Calculated properties

At the r²SCAN level, silicon carbide in F-43m (pulled along [100] under a steady isostatic pressure of 4 GPa, otherwise free to deform, stress and strain zeroed after pressurization) shows an enthalpy per atom at 1% tensile strain relative to zero strain of 1.1 meV/atom, an enthalpy per atom at 2.5% tensile strain relative to zero strain of 7.1 meV/atom, an enthalpy per atom at 5% tensile strain relative to zero strain of 28.9 meV/atom, an enthalpy per atom at 7.5% tensile strain relative to zero strain of 65.7 meV/atom, an enthalpy per atom at 10% tensile strain relative to zero strain of 117.7 meV/atom and an enthalpy per atom at 12.5% tensile strain relative to zero strain of 184.7 meV/atom. At the PBE0-D3(BJ)/SMD//B3LYP-D4 level, the aqueous cleavage of the Ga-N bond of Ga(OH)2(H2O)-NHGa(OH)2(H2O) (a cluster model of GaN) by H2PO4⁻ (3 further explicit waters, etchant at 1 mol/L, a path on which the metal first binds the new group) (remark: this method missed its lab check; includes the metal's uptake of water; the metal may hold too few waters; forms with a further bridge, which can be much lower, were left out) shows a Gibbs energy of activation Δ‡G for TS1 measured from the isolated reactants (formation of the Ga-O bond, 25 °C) of -2.3 kJ/mol. According to LAK on r2SCAN geometries, the metal atom (of those within 4 Å) whose 1s level changes most at an O vacancy (charge +2) in amorphous ternary oxide containing gallium and zinc in a mole ratio of 1 to 5 (remark: such values missed their lab check; a learned potential made the glass; some sites include a lasting rearrangement of the glass) has a mean absolute ⁶⁷Zn quadrupolar coupling constant C_Q over 25 sites where that atom is Zn of 49.2 MHz, an unsigned ⁶⁷Zn QCC (C_Q), min. over 25 Zn sites of 17.1 MHz, a highest absolute value of C_Q(⁶⁷Zn) across 25 Zn-occupied sites of 61.8 MHz, a 1σ spread in the magnitude of C_Q(⁶⁷Zn) across 25 Zn sites of 10.6 MHz, an average of abs(C_Q) for zinc-67 over the 18 sites where it is bound to 3 O of 52.9 MHz and an average of abs(C_Q) for zinc-67 over the 5 sites where it is bound to 4 O of 31.0 MHz. At the ωB97M-V//ωB97X-D3(BJ) level, the gas-phase protolysis IrCl(CO)3 + CH3CH(CH3)OH → Ir(CH3CH(CH3)O)(CO)3 + HCl (remark: this method missed its lab check on transition metals' reaction enthalpies) shows a reaction enthalpy ΔH_r (298 K) of 88.3 kJ/mol, a reaction free energy ΔG at 100 °C and 1 bar of 99.4 kJ/mol, a reaction free energy ΔG at 200 °C and 1 bar of 102.9 kJ/mol, a reaction free energy ΔG at 300 °C and 1 bar of 106.4 kJ/mol and a reaction free energy ΔG at 400 °C and 1 bar of 109.9 kJ/mol. At the PBEsol on HSE06 geometries level, an O vacancy with added NH (charge +6; 1.6 Å into the amorphous InGaZn4O7 from the interface; nearest its centre are O at 1.7 Å, O at 1.8 Å and H at 1.9 Å) in a stack of amorphous HfO2/amorphous InGaZn4O7 heterostructure (remark: atoms' shifts narrowly missed their lab check; one small model of the interface; includes a wider rearrangement of the stack; an unsure alignment; atoms move off their sites; the passivant doesn't stay bonded at the defect) shows an In 3d ΔBE due to the defect (initial state, single atom, r = 4.2 Å from the defect centre) of 0.32 eV, an O 1s ΔBE due to the defect (initial state, single atom, r = 4.2 Å from the defect centre) of 0.56 eV, a defect-induced O 1s BE shift without final-state effects (one atom 4.6 Å from the defect center, lower signed value of the 2 site types there) of -0.12 eV and a change in O 1s binding energy on introducing the defect (initial-state model, single atom, higher in value of 2 kinds of site 4.6 Å from the defect centre) of 0.20 eV. At the DD-PBE0 on HSE06 geometries level, the Li-Fe pair (Li_Ga–Fe_Ga) in beta-gallium(III) oxide (charge +1, spin 3, on the Ga site with 4 O at a mean 1.84 Å and the Ga site with 6 O at a mean 2.00 Å, about C1 symmetry, nucleus: Fe with 6 O at 1.71 to 2.13 Å, part of the defect and with the most spin) (remark: transition-metal guests' couplings missed their lab check; the orbital term is left out, and may be large) shows an isotropic ⁵⁷Fe hyperfine coupling constant A_iso of -12.7 MHz and an axial component T of the ⁵⁷Fe hyperfine tensor (A∥ = a_iso + 2T) of -2.69 MHz. According to r2SCAN ΔSCF on r2SCAN+rVV10 geometries, a surface Ge atom (bonded to 2 Si and Ge, and to Hf of the adsorbate; 0.2 Å below the adsorbate-free surface's top heavy atom; one of 2 alike) beside intact adsorbed HfCl4 on clean p(2×2)-reconstructed Si0.5Ge0.5(100) surface with asymmetric dimers (coverage 0.82 × 10¹⁴ cm⁻²) (remark: its lab check passed, but had no case like this; one random arrangement of the alloy; a 3p hole stands in for the 3d one) has a binding energy E_b of the germanium 3d5/2 level with respect to the vacuum level of the surface without adsorbates (calibrated to one measured line) of 33.45 eV, a Ge 3d5/2 core-level shift with respect to the substrate line of -0.46 eV, a Ge 3d5/2 core-level shift excluding final-state screening, relative to the same line of the substrate of -0.46 eV and a final-state term of ΔE_B(Ge 3d5/2) relative to the substrate peak of 0.00 eV. At the rev-vdW-DF2 level, EtCp adsorbed on Si-terminated NiSi2(111) precovered with 15.6 Si per nm² (surface cell area 1.15 nm²) (remark: this method missed its lab check on clean surfaces) shows a formation energy relative to CH4(g) and H2(g) of 5.84 eV. According to harmonic transition-state theory on r2SCAN+rVV10//rev-vdW-DF2, the reaction Ni(NO)* → Ni* + NO* on Al-terminated Ni2Al3(10-11) (remark: the same calculation in rev-vdW-DF2 missed its lab check on barriers) has a log10 of the reverse rate coefficient in s⁻¹ per surface site at 300 °C, for unit coverages of the reacting species of 1.2. At the DD-RSH-CAM level, a Be-for-Sc substitution in C-type scandia (Wyckoff position 24d, coordinated by 6 O at an average distance of 2.12 Å) shows a minimum Be–O interatomic distance in charge state +3 of 1.59 Å, a Be off-site displacement, q = +3 of 0.87 Å, a minimum Be–O interatomic distance in charge state +1 of 1.64 Å, a Be off-site displacement, q = +1 of 0.68 Å, a minimum Be–O interatomic distance in charge state -1 of 1.59 Å and a Be off-site displacement, q = -1 of 0.83 Å. At the r2SCAN on HSE06 geometries level, Cd on Ga's site next to Zn on Ga's site in wurtzite GaN in P63mc (charge 0, spin 1, about C1 symmetry, nucleus: Ga with 4 N at 1.93 to 1.95 Å, 1.93 Å from the atom with the most spin, mean of 2 alike) shows an atomic spin population (Voronoi partitioning) of -0.003 electrons. At the r²SCAN level, an O atom (bonded to 3 Ga; 2.76 Å from the defect) at an O vacancy holding one H (charge -1; as H on metal; the missing O was bonded to 3 Ga; nearest metals Ga at 1.5 Å, Ga at 1.7 Å, Ga at 2.1 Å, Zn at 3.6 Å and Ga at 3.6 Å) in amorphous ternary oxide containing gallium and zinc in a mole ratio of 2 to 1 (remark: such values missed their lab check; a learned potential made the glass; metals trap two of the electrons) shows an oxygen-17 quadrupolar coupling C_Q of 5.77 MHz and an asymmetry parameter of the nuclear quadrupole interaction of 0.54. According to binary-encounter-Bethe (BEB) theory on G0W0 levels//ωB97X-D3(BJ), gaseous W(O)H2 (name: dihydridooxotungsten) (remark: not checked against measurements) has a k_ion (Maxwellian electrons, k_BT = 2 eV) of 2.4e-16 m³/s, a k_ion (Maxwellian electrons, k_BT = 3 eV) of 1.9e-15 m³/s, a k_ion (Maxwellian electrons, k_BT = 5 eV) of 1.2e-14 m³/s and a k_ion (Maxwellian electrons, k_BT = 10 eV) of 5.9e-14 m³/s. According to HSE06 (partly with r2SCAN force constants) + T-matrix and Boltzmann transport, a Pt interstitial defect in beta-silicon nitride (neutral defect, directionally averaged) (remark: the same calculation in r2SCAN missed its lab check; may not be converged in the phonon mesh; the change in the bonds probably reaches beyond the atoms calculated; this method makes the pure crystal's conductivity far too high) has a lattice thermal conductivity κ_L (300 K, 1e17 defects/cm³) of 203 W/mK, a phonon thermal conductivity at 300 K and a defect density of 1 × 10¹⁸ cm⁻³ of 196 W/mK, a lattice heat conductivity for 1 × 10¹⁹ defects per cubic centimeter at 300 K of 172 W/mK, a κ_latt(300 K) at a defect concentration of 1×10²⁰ cm⁻³ of 102 W/mK and a lattice part of the thermal conductivity at 300 K with 1 × 10²¹ defects per cm³ of 28.2 W/mK. According to DD-PBE0 on HSE06 geometries, N on P's site next to Si on Ga's site in zinc-blende GaP in F-43m (charge 0, spin 1/2, about Cs symmetry, nucleus: Ga with 1 N at 2.14 Å and 3 P at 2.39 to 2.40 Å, 3.32 Å from the atom with the most spin, mean of 2 alike) (remark: probably depends on the cell's size; the isotropic part lacks core polarization) has a ⁶⁹Ga isotropic hyperfine coupling of 502 MHz and a dipolar hyperfine coupling T(⁶⁹Ga) (A∥ = A_iso + 2T) of 9.74 MHz. At the r2SCAN+rVV10 level, the reaction Al(dmae)* + 2 F* → AlF2(dmae)(g) (dmae = 2-dimethylaminoethoxide) at the added Al atom (originally bonded to 5 F) on α-AlF3(01-12) decorated with a single added AlF3 unit (1.92 nm² surface cell) (remark: not checked against measurements) shows an etch product desorption energy of 3.69 eV. According to r2SCAN molecular dynamics, the recoil ejection of S from the surface of initially bare Cu(110), then modified (added S: 11.2 per nm²) (kick along the outward normal to the S atom, which has 4 S-Cu bonds to the surface and is outermost, 0.72 nm² cell at 0 K, one trajectory after a recoil of 6.542 eV) has a normal translational energy E_n of S at time 104.25 fs of 0.65 eV. According to HSE, Tb-doped m-Hf0.5Zr0.5O2 (P21/c), 18.8 cat% Tb, with 4.69% compensating O vacancies (zero pressure, one Hf13Zr13Tb6O61 SQS) has a mean static dielectric constant at fixed strain of 17.7, a minimum principal value of the static relative permittivity tensor at fixed strain of 15.7, an ε_2^S (static, ε_1^S ≤ ε_2^S ≤ ε_3^S, principal values) of 18.2 and a highest principal component of the static clamped-strain permittivity of 19.1. At the LAK on r2SCAN geometries level, an O atom (neighbours Ga at 1.86 Å (which has 4 O), Ga at 1.93 Å (4 O), In at 2.15 Å (5 O); 2.95 Å from the defect) at an O vacancy with one H 3.2 Å away (charge 0; as H on metal; the missing O was bonded to 1 In and 2 Ga; the metals nearest to the vacant site are In at 1.6 Å, Ga at 2.0 Å, Ga at 2.7 Å, Ga at 3.5 Å and In at 3.7 Å) in amorphous ternary oxide containing indium and gallium in a mole ratio of 1 to 1 (remark: not checked against measurements; a learned potential made the glass; this form is never the stable one in HSE06) shows a ¹⁷O isotropic hyperfine coupling constant of -47.6 MHz, a smallest-magnitude principal value of the ¹⁷O hyperfine tensor of -36.6 MHz, a principal ¹⁷O hyperfine coupling constant of intermediate magnitude of -36.7 MHz and an oxygen-17 principal hyperfine parameter A of largest magnitude of -69.5 MHz. At the r2SCAN-D4/SMD//B3LYP-D4 with no outer waters level, the aqueous conversion of [Mn(C6H5O2)(H2O)4]⁺ (octahedral, sextet, ligand bound by 1 phenolic O and 1 phenolic OH, protonated at coordinated phenolic O) to [Mn(C6H5O2)(H2O)5]⁺ (octahedral, sextet, ligand bound by 1 phenolic O, protonated at phenolic O) (balanced by liquid water; ligand, in any protonation state: catecholate) (remark: not checked against measurements) shows a ΔG⦵ at 25 °C of 15.7 kJ/mol. According to LDA on r2SCAN+rVV10 geometries, a free-standing (100) slab of polar orthorhombic (Pca21) HfO2 with 4 cation layers (c-axis polarization, 2 H2O added to each side of the slab, in-plane cell area 25 Å²) (remark: the same calculation in r2SCAN+rVV10 missed its lab check) has a γ_surf (mean of both faces, relative to the crystal and free H2O at 0 K) of -0.5 J m⁻². At the HSE06 ΔSCF on r2SCAN geometries level, the metal atom (of those within 4 Å) whose 1s level changes most at interstitial H (charge +1) in amorphous ternary oxide containing indium and gallium in a mole ratio of 1 to 2 (remark: not checked against measurements; a learned potential made the glass; without the cell's charged background, about 0.2 eV higher per unit of positive charge; some sites include a lasting rearrangement of the glass) shows a ΔE_B(Ga 2p) relative to the Ga average in the defect-free film (mean of 21 sites where the atom is Ga) of 0.24 eV, a Ga 2p BE shift vs. the defect-free film's Ga mean (lowest of 21 Ga sites) of -0.17 eV, an E_b(Ga 2p, highest of 21 Ga sites) − E_b(Ga 2p, defect-free film mean) of 0.67 eV, a mean Ga 2p core-level binding-energy shift over the 11 sites bonded to 4 O (relative to the Ga mean in the defect-free film) of 0.35 eV and a mean Ga 2p core-level binding-energy shift over the 10 sites bonded to 5 O (relative to the Ga mean in the defect-free film) of 0.12 eV. According to ωB97M-V/SMD//B3LYP-D4, the H2O2-induced oxidation in water of the Ge–Si linkage in a GeH2F–SiH3 cluster representing SiGe (microsolvated by 3 additional H2O, c(etchant) = 1 mol/L, oxidation in multiple steps) (remark: this method missed its lab check; ωB97M-V's barriers for Ge and SiGe are far above those from measured etch rates) has a largest free energy barrier at 25 °C measured from the reactants or any preceding minimum of 108.6 kJ/mol, a per-bond log10 TST rate (rate in s⁻¹) for 1 M etchant at T = 25 °C of -6.2 and a log_10 of the second-order transition-state theory rate constant per bond in M⁻¹ s⁻¹ (25 °C, dilute limit) of -6.2. At the HSE level, the Si-Ca pair (Si_Zr–Ca_Zr) in m-zirconium dioxide (charge -1, spin 1/2, about C1 symmetry, nucleus: Zr with 7 O at 2.03 to 2.24 Å, 2.22 Å from the atom with the most spin) (remark: this charge is never the stable one; the isotropic part is numerically unsure by about 3 MHz; the isotropic part lacks core polarization) shows a smallest-magnitude principal value of the ⁹¹Zr hyperfine tensor of 6.86 MHz, an intermediate-magnitude principal value of the ⁹¹Zr hyperfine tensor of 6.99 MHz and a ⁹¹Zr principal hyperfine coupling constant of largest magnitude of 8.20 MHz. According to rev-vdW-DF2, the reaction Al(CH3CH(CH2)CH3)2(iPr-amd)* → Al(CH3CH(CH2)CH3)(iPr-amd)* + CH3CH(CH2)CH3* on Al/Cu-terminated θ-CuAl2(101) (iPr-amd: N,N'-diisopropylacetamidinate) (remark: this method missed its lab check) has a forward activation barrier from the adsorbed reactant of 0.49 eV and an E_a,app (from the gas-phase reactant) of -0.67 eV. At the harmonic transition-state theory on RPBE//rev-vdW-DF2 level, the reaction Al(N(CH3)2)I2* → Al(N(CH3)2)I* + I* on Al-terminated D023-ZrAl3(110) (remark: no saddle was found on the path) shows a log10 of the reverse rate coefficient in s⁻¹ per surface site at 300 °C, for unit coverages of the reacting species of 9.1 and a log10 of the reaction probability per incident gas molecule at 300 °C of 0.0. According to r²SCAN, Si on C's site at the 90° Shockley partial in C in Fd-3m (Burgers vector 1/6⟨112⟩, line along ⟨110⟩, glide plane (111), core structure: glide set, with the double-period reconstruction, one defect per 10.1 Å of line) has a shortest interatomic distance to Si at the core in charge state 0 of 1.75 Å, a net atomic charge of Si at the dislocation core from Löwdin population analysis, charge state 0 of 1.19 e, a distance of the lowest-energy site from the dislocation core centre, charge state 0 of 2.4 Å and a ΔV/V (Voronoi) of its most favorable site in the clean core (q = 0) of 11.8 %. At the HSE level, a Si atom (bonded to 3 C at 1.89 to 1.94 Å and 1 Si at 2.43 Å; 1.5 Å from the defect's centre; 0.7 Å into the 4H-SiC from the interface) at an O vacancy (charge 0; 0.6 Å into the amorphous SiO2 from the interface) in a stack of SiO2 on 4H-SiC(11-20) (remark: one small model of the interface) shows a ground-state IAO charge of Si of 0.74 e. At the r2SCAN+rVV10 level, the etch step (*Ge)SiBr3 → *GeBr + SiBr2(g) (SiBr2 leaving) on H-covered Ge(111) with one adatom bound to each topmost Ge (1.25 nm² surface cell) (remark: this method missed its lab check on barriers; the saddle may be that of another motion) shows an E_act of 1.75 eV, a reverse activation energy relative to the adsorbed products of 0.23 eV and a max(E_later − E_earlier) over all pairs of states on the reaction pathway, desorption included of 2.04 eV. According to HSE06 on r2SCAN geometries, an O atom (bonded to 2 Ga and 1 Zn; 3.06 Å from the defect) at interstitial H (charge +1; as a hydroxyl; nearest metals Ga at 2.4 Å, Ga at 2.5 Å, Ga at 2.7 Å, Ga at 3.1 Å and Ga at 3.4 Å) in amorphous ternary oxide containing gallium and zinc in a mole ratio of 5 to 1 (remark: such values missed their lab check; a learned potential made the glass; includes a lasting rearrangement of the glass) has an oxygen-17 quadrupolar coupling C_Q of 5.68 MHz. At the PBE0-D3(BJ) on r2SCAN+rVV10 geometries level, the reaction La-O + HBr → La-Br + H-O of one molecule with one La-O bond in La2Si2O7 (amorphous) (one site selected for a low-lying product, d(La–O) = 2.64 Å, ∠La–O–La = 95° and 138° involving this bond, attacked La with 9 O neighbors, leaving O with 3 La) (remark: a learned potential made the glass; the molecule falls apart with no barrier; the attacked bond doesn't fully break) shows a calculated zone-centre energy gap of the cell at the product geometry of 6.22 eV. At the r2SCAN-D4//ωB97X-D3(BJ) level, the gas-phase reaction EtCpRh(CO)2 + HBr → RhBr(CO)2 + EtCpH (EtCpH: 1-ethylcyclopentadiene) (remark: the same calculation in ωB97M-V missed its lab check on activation energies; the saddle lies below the separated products) shows an activation enthalpy at 298 K relative to the separated reactants on the singlet surface of 58.5 kJ/mol.